Calculated properties

crystal	system	functional	remark	result
amorphous InGaZnO_x (In/Ga/Zn molar ratio 2/1/3)	O atom (neighbours Ga at 1.90 Å (which has 5 O), Zn at 1.91 Å (5 O), Zn at 1.92 Å (4 O)), quenched sample no. 2, free of defects, convolved with a 1 eV broadening function, energies calibrated on the observed peak of ZnO	LAK with a full core hole on r²SCAN geometries	such values missed their lab check; a learned potential made the glass	onset energy of the oxygen K-edge NEXAFS spectrum at the 0.25 Mb level 531.82 eV; O K-edge XAS intensity-weighted average energy (IWAE, 528–548 eV) 538.93 eV; position of the 1st of 2 absorption peaks at the O K edge 534.0 eV; energy of the 2nd of 2 peaks in the O K-edge XANES 539.7 eV
indium zinc oxide (amorphous, 1 In per 5 Zn)	O atom (neighbours Zn at 1.92 Å (which has 4 O), Zn at 2.01 Å (4 O), Zn at 2.03 Å (4 O), Zn at 2.18 Å (5 O)), quenched sample no. 5, free of defects, convolved with a 1 eV broadening function, energies calibrated on the observed peak of ZnO	LAK with a full core hole on r²SCAN geometries	such values missed their lab check; a learned potential made the glass	onset energy of the oxygen K-edge NEXAFS spectrum at the 0.25 Mb level 531.46 eV; O K-edge XAS intensity-weighted average energy (IWAE, 528–548 eV) 538.52 eV; position of the 1st of 4 absorption peaks at the O K edge 535.0 eV; energy of the 2nd of 4 peaks in the O K-edge XANES 537.5 eV; position of the 3rd of 4 oxygen K-edge X-ray absorption peaks 542.4 eV; energy position of peak 4 of 4 in the O K-edge X-ray absorption near-edge structure 545.5 eV
amorphous In-Ga-Zn oxide (In:Ga:Zn = 1:1:2)	O atom (neighbours Zn at 1.88 Å (which has 4 O), Zn at 1.98 Å (4 O), Zn at 2.01 Å (4 O), In at 2.27 Å (5 O)), defect-free, quenched sample 7, 1 eV broadening, energy scale calibrated to ZnO's measured peak	r²SCAN with half a core hole	such values missed their lab check; a learned potential made the glass	onset energy of the oxygen K-edge NEXAFS spectrum at the 0.25 Mb level 531.55 eV; O K-edge XAS intensity-weighted average energy (IWAE, 528–548 eV) 538.94 eV; position of the 1st of 5 absorption peaks at the O K edge 533.3 eV; energy of the 2nd of 5 peaks in the O K-edge XANES 535.8 eV; position of the 3rd of 5 oxygen K-edge X-ray absorption peaks 540.2 eV; energy position of peak 4 of 5 in the O K-edge X-ray absorption near-edge structure 542.7 eV
gallium zinc oxide (amorphous, 1 Ga per 2 Zn)	O atom (neighbours Ga at 1.87 Å (which has 4 O), Zn at 1.97 Å (4 O), Zn at 2.00 Å (4 O), Zn at 2.17 Å (4 O)), quenched sample no. 1, free of defects, convolved with a 1 eV broadening function, energies calibrated on the observed peak of ZnO	LAK with a full core hole on r²SCAN geometries	such values missed their lab check; a learned potential made the glass	onset energy of the oxygen K-edge NEXAFS spectrum at the 0.25 Mb level 532.43 eV; O K-edge XAS intensity-weighted average energy (IWAE, 528–548 eV) 538.57 eV; position of the 1st of 3 absorption peaks at the O K edge 534.1 eV; energy of the 2nd of 3 peaks in the O K-edge XANES 538.6 eV; position of the 3rd of 3 oxygen K-edge X-ray absorption peaks 543.3 eV
amorphous InGaZnO_x (In/Ga/Zn molar ratio 5/1/6)	O atom (neighbours Zn at 1.98 Å (which has 5 O), Zn at 2.03 Å (4 O), In at 2.18 Å (6 O), In at 2.25 Å (6 O)), quenched sample no. 7, free of defects, convolved with a 1 eV broadening function, energies calibrated on the observed peak of ZnO	r²SCAN with a full core hole	such values missed their lab check; a learned potential made the glass	onset energy of the oxygen K-edge NEXAFS spectrum at the 0.25 Mb level 531.76 eV; O K-edge XAS intensity-weighted average energy (IWAE, 528–548 eV) 538.57 eV; position of the 1st of 3 absorption peaks at the O K edge 534.3 eV; energy of the 2nd of 3 peaks in the O K-edge XANES 538.4 eV; position of the 3rd of 3 oxygen K-edge X-ray absorption peaks 543.7 eV
amorphous InGaZnO_x (In/Ga/Zn molar ratio 1/2/1)	mean spectrum of 8 random O atoms, quenched sample no. 6, free of defects, convolved with a 1 eV broadening function, energies calibrated on the observed peak of ZnO	r²SCAN with a full core hole	such values missed their lab check; a learned potential made the glass	onset energy of the oxygen K-edge NEXAFS spectrum at the 0.25 Mb level 531.96 eV; O K-edge XAS intensity-weighted average energy (IWAE, 528–548 eV) 538.53 eV; photon energy at the only peak of the oxygen K-edge X-ray absorption spectrum 534.5 eV
indium gallium oxide (amorphous, 1 In per 2 Ga)	O atom (neighbours Ga at 1.84 Å (which has 4 O), In at 2.03 Å (4 O), In at 2.23 Å (4 O); 3.54 Å from the defect) at an O vacancy (charge 0; the missing O was bonded to 1 In and 2 Ga; nearest metals In at 1.6 Å, Ga at 1.7 Å, Ga at 2.4 Å, Ga at 3.2 Å and Ga at 3.7 Å), 1 eV broadening, energies calibrated against the measured ZnO peak	r²SCAN with half a core hole	such values missed their lab check; a learned potential made the glass	onset energy of the oxygen K-edge NEXAFS spectrum at the 0.25 Mb level 531.25 eV; O K-edge XAS intensity-weighted average energy (IWAE, 528–548 eV) 538.52 eV; position of the 1st of 3 absorption peaks at the O K edge 533.0 eV; energy of the 2nd of 3 peaks in the O K-edge XANES 536.5 eV; position of the 3rd of 3 oxygen K-edge X-ray absorption peaks 537.8 eV
amorphous InGaZnO4 (cooled at 3 K/ps)	O atom (neighbours Ga at 1.85 Å (which has 4 O), In at 2.02 Å (5 O), In at 2.13 Å (5 O)), defect-free, quenched sample 8, 1 eV broadening, energy scale calibrated to ZnO's measured peak	r²SCAN with a full core hole	such values missed their lab check; a learned potential made the glass	onset energy of the oxygen K-edge NEXAFS spectrum at the 0.25 Mb level 531.83 eV; O K-edge XAS intensity-weighted average energy (IWAE, 528–548 eV) 538.62 eV; position of the 1st of 2 absorption peaks at the O K edge 533.6 eV; energy of the 2nd of 2 peaks in the O K-edge XANES 538.4 eV